At the DFT-r2SCAN level, BaRh$_{3}$Cd$_{2}$ [P6/mmm] shows a cell volume per atom of 21 Å^3/atom. At the PET-OMat-S (machine-learned potential) level, NbSiC2 [P3m1] shows a formation energy per atom of 0.1 eV per atom.